First-principles data

When a Zn atom (bonded to 4 O at 1.90 to 1.97 Å) in amorphous Ga-Zn mixed oxide with a molar Ga-to-Zn ratio of 2:1 (quenched structure 7, no defects) is calculated with r2SCAN with semicore states (remark: such values missed their lab check; a learned potential made the glass), the ⁶⁷Zn C_Q is 15.5 MHz.

We ran r2SCAN with semicore states on a Zn atom (bonded to 3 O at 1.86 to 1.94 Å) in amorphous In-Zn oxide (In:Zn = 1:5) (defect-free, quenched sample 4) (remark: such values missed their lab check; a learned potential made the glass) and found that its ⁶⁷Zn C_Q is 54.2 MHz.

We ran HSE06 on r2SCAN geometries on a Zn atom (bonded to 4 O; 3.28 Å from the defect) at an O vacancy holding one H (charge +1; as H on metal; the missing O was bonded to 1 Ga and 3 Zn; nearest metals Ga at 1.9 Å, Zn at 2.1 Å, Zn at 2.7 Å, Ga at 2.8 Å and Zn at 3.1 Å) in amorphous Ga-Zn mixed oxide with a molar Ga-to-Zn ratio of 1:1 (remark: such values missed their lab check; a learned potential made the glass) and found that its ⁶⁷Zn C_Q is -16.9 MHz.

When a Zn atom (bonded to 4 O; 3.74 Å from the defect) at an O vacancy (charge +2; the missing O was bonded to 3 Zn; nearest metals Zn at 1.8 Å, Zn at 1.9 Å, Ga at 3.0 Å, Ga at 3.1 Å and Ga at 3.2 Å) in amorphous Ga-Zn mixed oxide with a molar Ga-to-Zn ratio of 1:2 is calculated with r2SCAN (remark: such values missed their lab check; a learned potential made the glass; includes a lasting rearrangement of the glass), the ⁶⁷Zn C_Q is 37.0 MHz and the quadrupole asymmetry parameter η is 0.25.

When a Zn atom (bonded to 5 O; to 4 O without the defect; 2.52 Å from the defect) at interstitial H (charge +1; as a hydroxyl; nearest metals Zn at 2.4 Å, Zn at 2.5 Å, Zn at 2.5 Å, In at 2.6 Å and In at 3.0 Å) in amorphous In-Ga-Zn-O (In:Ga:Zn = 2:1:2) is calculated with r2SCAN (remark: such values missed their lab check; a learned potential made the glass; includes a lasting rearrangement of the glass), the ⁶⁷Zn C_Q is -12.5 MHz and the quadrupole asymmetry parameter η is 0.30.

When a Zn atom (bonded to 4 O; 3.93 Å from the defect) at an O vacancy (charge +2; the missing O was bonded to 2 In and 2 Zn; nearest metals Zn at 2.1 Å, In at 2.3 Å, In at 2.3 Å, Zn at 2.4 Å and Zn at 3.5 Å) in amorphous In-Ga-Zn-O (In:Ga:Zn = 2:1:3) is calculated with r2SCAN (remark: such values missed their lab check; a learned potential made the glass; the sign means little, as η is near 1), the ⁶⁷Zn C_Q is -16.5 MHz and the quadrupole asymmetry parameter η is 0.99.

We ran LAK on r2SCAN geometries on a Zn atom (neighbours O at 1.90, 1.93 and 1.97 Å; H at 1.82 Å; nearest metal Zn at 2.80 Å; 1.82 Å from the defect) at an O vacancy holding two H (charge 0; as two H on metals; the missing O was bonded to 1 In and 3 Zn; nearest metals Zn at 1.8 Å, In at 1.9 Å, Zn at 2.0 Å, Zn at 3.2 Å and Zn at 3.2 Å) in low-density a-InGaZnO4 model with ρ = 4.75 g·cm⁻³ (remark: such values missed their lab check; a learned potential made the glass; includes a lasting rearrangement of the glass) and found that its ⁶⁷Zn C_Q is 24.6 MHz and its quadrupole asymmetry parameter η is 0.60.

When a Zn atom (bonded to 4 O; 3.59 Å from the defect) at an O vacancy (charge +2; the missing O was bonded to 4 In; nearest metals In at 2.3 Å, In at 2.5 Å, In at 2.6 Å, Zn at 3.2 Å and In at 3.4 Å) in amorphous In-Ga-Zn oxide (In:Ga:Zn = 4:2:3) is calculated with HSE06 on r2SCAN geometries (remark: such values missed their lab check; a learned potential made the glass), the ⁶⁷Zn C_Q is -18.4 MHz.